DFT results

| Formula | Space group | Method | Result |
|---|---|---|---|
| monoclinic Mg4SiS6 | Cc | r²SCAN | first-stage gravimetric sulfur release capacity 20.2 % |
| cubic HfTa3C4 | Pm-3m | PBEsol+DMFT at 600 K with a fixed double counting, paramagnetic | band gap of the paramagnetic state from DMFT 0.0 eV; ratio of the DMFT effective mass to the band mass 1.00; coefficient of the T-linear electronic heat capacity per formula unit in DMFT 5.6 mJ/(mol K²); instantaneous on-site magnetic moment m_inst (DMFT) 1.617 μB; long-lived local magnetic moment (DMFT) 0.10 μB |